Calculated properties

Calculations on hexagonal gallium nitride with MACE-MPA-0+D3(BJ) (machine-learned potential) yield an enthalpy of formation of -0.64 eV atom⁻¹. In the lab, GaN (P63mc) shows a formation enthalpy of -37.7 kcal/mol, or -0.817 eV/atom (N2 equilibrium pressure).

Calculations on monoclinic CdMg3ZnO5 (Cm, #8) with PBE yield an enthalpy of formation of -2.03 eV atom⁻¹.

With PBE, we obtain for orthorhombic TiNbSi4 (F222, #22) (remark: doubtful: it includes the strain energy of another functional's geometry) an enthalpy of formation of -0.56 eV atom⁻¹.

With r2SCAN, we obtain for orthorhombic Ge2SSe (Pmn21, #31) (remark: doubtful: it includes the strain energy of another functional's geometry) an enthalpy of formation of -0.23 eV atom⁻¹.